We ran rev-vdW-DF2 on r2SCAN+rVV10 geometries on single Sc atom on free-standing monolayer 1H-MoSe2 with a V_MoSe6 vacancy complex (one Mo and its six Se neighbours missing) (remark: not checked against measurements; may not be converged; the empty opening is metastable; assumes that the spin changes freely; leaving the opening costs more) and found that its barrier to cross the sheet from its landing position is 0.06 eV.
We ran r2SCAN+rVV10 on one Re atom on unsupported monolayer h-BN with a di-vacancy defect (remark: not checked against measurements; assumes that the spin changes freely; leaving the opening costs more) and found that its barrier to cross the sheet from its landing position is 0.90 eV.